{"formula": "Co-Ag-Cu-Ru compound Co4Ag4CuRu3", "sg": "Cm, #8", "xc": "MACE-MPA-0 (machine-learned potential)", "remark": "doubtful: the cell and its end members may not have kept one structure", "ΔE_mix vs. P2/m CoAgCu and P2/m CoAgRu [meV atom⁻¹]": 16.45}
{"formula": "Cu-Zn-Al compound Cu4Zn3Al2", "sg": "P-3m1, #164", "xc": "DFT-PBEsol", "ΔHf [eV atom⁻¹]": -0.1}